A neutral Si vacancy (next to 1 C) in Sn2Si2CGe3 in Cmm2 (32-atom cell) was studied in r²SCAN, where its maximum host-atom displacement equals 0.481 Å.
A neutral H interstitial in Fe3Sn7 in Im-3m (40-atom cell) was studied in r²SCAN, where its maximum host-atom displacement equals 0.231 Å.